First-principles data

DD-PBE0 on HSE06 geometries predicts that Mg on Hf's site next to Y on Hf's site in HfZrO4 (space group Pc) (polar orthorhombic phase, Hf and Zr in alternate (001) planes, charge 0, spin 1/2, about C1 symmetry, nucleus: Zr with 7 O at 2.05 to 2.27 Å, 2.09 Å from the atom with the most spin) (remark: a lower, rearranged state exists; the isotropic part is numerically unsure by about 3 MHz; the isotropic part lacks core polarization) has an isotropic hyperfine parameter a for zirconium-91 of 12.7 MHz.

HSE06 hybrid DFT gives the Ti_Zr-La_Zr complex in monoclinic zirconia (space group P2_1/c) (charge -2, spin 1/2, about C1 symmetry, nucleus: Zr with 7 O at 2.06 to 2.23 Å, 3.27 Å from the atom with the most spin) (remark: hardly checked against measurements for such a metal; the isotropic part is numerically unsure by about 3 MHz; the isotropic part lacks core polarization) an isotropic hyperfine parameter a for zirconium-91 of -2.97 MHz.